First-principles data

formula, symmetry, observed, theory, rigidity modulus [GPa], Young's modulus of elasticity [GPa], Poisson's ratio ν, ρ [g/cm3], incompressibility K [GPa], universal anisotropy index (5G_V/GR + KV/KR − 6)
Ruddlesden-Popper Sr2TiO4, -, density 4.7 g/cm³, r²SCAN, 82.5, 207, 0.25, 5.01, 139, 0.06
orthorhombic CaPtGaSn, "Cmc21, No. 36", -, r²SCAN, 41.6, 105, 0.26, 8.46, 69.5, 0.90
tetragonal Co2Ni4Ga2C, "P4/mmm, No. 123", -, r²SCAN, 99.6, 257, 0.29, 8.77, 204, 0.19
hexagonal Ca2MgRh3, "P63/mmc, No. 194", -, r²SCAN, 30.0, 81.7, 0.36, 6.18, 97.6, 1.3
YbMoO4Cl, P-1, -, r²SCAN, 27.3, 71.9, 0.32, 5.17, 63.2, 1.8
orthorhombic Hf2PdPt, "Amm2, No. 38", -, r²SCAN, 50.3, 138, 0.37, 14.7, 173, 3.1
NaTbP2S6, P-1, -, r²SCAN, 16.6, 42.0, 0.26, 3.18, 28.2, 0.60
orthorhombic Ba10TiRu4O20, "Fmm2, No. 42", -, r²SCAN, 56.9, 146, 0.29, 6.64, 115, 0.32
tetragonal TiTaSi2Sb2, "P4mm, No. 99", -, r²SCAN, 103, 246, 0.19, 8.12, 131, 0.16
triclinic Ti6V2Mo, "P-1, No. 2", -, r²SCAN, 46.6, 124, 0.33, 5.48, 119, 0.21
HfZrNiSi2, C2/m, -, r²SCAN, 89.7, 229, 0.28, 8.13, 170, 0.38
orthorhombic BaGa2Se2S2, "Cccm, No. 66", -, r2SCAN+rVV10, 18.5, 47.1, 0.27, 4.37, 33.2, 0.78
orthorhombic BaSrSnO4, "Cmcm, No. 63", -, r²SCAN, 60.9, 156, 0.28, 6.17, 117, 0.22
tetragonal La2Ni4GaAs3, "P-4m2, No. 115", -, r²SCAN, 58.7, 152, 0.29, 7.92, 123, 0.27
TaMnNi2, P4/mmm, -, r²SCAN, 103, 263, 0.28, 11.7, 201, 0.98
orthorhombic WRhPt4, "Pmmm, No. 47", -, r²SCAN, 125, 326, 0.31, 19.6, 286, 0.37
FeNiP6, C2/m, -, r²SCAN, 120, 284, 0.19, 4.32, 150, 0.02
trigonal Ca3Mg2Cu2P4, "P-3m1, No. 164", -, r²SCAN, 51.2, 124, 0.21, 3.22, 69.2, 0.13
tetragonal MgMn2Pd9, "P4/mmm, No. 123", -, r²SCAN, 51.1, 138, 0.35, 10.1, 154, 1.4
MgTi4N5, Immm, -, r²SCAN, 201, 482, 0.20, 4.99, 268, 0.01
monoclinic Ta4CN, "C2/m, No. 12", -, r²SCAN, 140, 359, 0.29, 15.3, 281, 0.47
monoclinic HfTa2NbC4, "P2/m, No. 10", -, r²SCAN, 221, 536, 0.21, 12.4, 309, 0.16
hexagonal Sc2In, "P63/mmc, No. 194", -, r²SCAN, 42.3, 106, 0.25, 4.92, 70.6, 0.26
Zr6PdAl2, P-62m, -, r²SCAN, 55.1, 142, 0.29, 6.24, 110, 0.02